Calculated properties

a shorted capacitor of wurtzite GaN (0001) between Ta-ended TaN(111) electrodes, 8 cation planes thick, rock-salt TaN strained to fit the film, single domain | RPBE on r2SCAN+rVV10 geometries (remark: the same calculation in HSE06 missed its lab check; an interface reacted; a band edge is near the Fermi level in r2SCAN+rVV10, so carriers may spill into the film; in GaN, electron barriers came out too high and hole barriers too low) | electron barrier (interface that the polarization points away from): 0.39 eV | electron barrier (interface that the polarization points toward): -0.05 eV | hole barrier (interface that the polarization points away from): 1.65 eV | hole barrier (interface that the polarization points toward): 2.08 eV
zero-bias MIM junction of FE Hf0.5Zr0.5O2(001) (Pca2_1) with Pt(110) on both sides, 8 cation planes thick, ordered alloy, fcc Pt strained to fit the film, abrupt single-domain model, polarization counted from cubic fluorite | TASK on r2SCAN+rVV10 geometries (remark: the same calculation in HSE06 missed its lab check; the electrode is strained by up to 5.7%; an electrode reconstructed) | electron barrier (interface that the polarization points away from): 3.07 eV | electron barrier (interface that the polarization points toward): 3.59 eV | hole barrier (interface that the polarization points away from): 2.27 eV | hole barrier (interface that the polarization points toward): 1.76 eV
shorted MIM capacitor with a wurtzite AlN(0001) dielectric and Ir(111) electrodes, 8 cation planes thick, fcc Ir strained to fit the film, abrupt single-domain model | PBEsol on r2SCAN+rVV10 geometries (remark: the same calculation in HSE06 missed its lab check) | electron barrier (interface that the polarization points away from): 2.70 eV | electron barrier (interface that the polarization points toward): 2.90 eV | hole barrier (interface that the polarization points away from): 1.53 eV | hole barrier (interface that the polarization points toward): 1.33 eV
shorted MIM capacitor with a wurtzite AlN(0001) dielectric and Ta(110) electrodes, 8 cation planes thick, bcc Ta strained to fit the film, abrupt single-domain model | PBEsol on r2SCAN+rVV10 geometries (remark: the same calculation in HSE06 missed its lab check) | electron barrier (interface that the polarization points away from): 1.71 eV | electron barrier (interface that the polarization points toward): 2.25 eV | hole barrier (interface that the polarization points away from): 2.53 eV | hole barrier (interface that the polarization points toward): 1.99 eV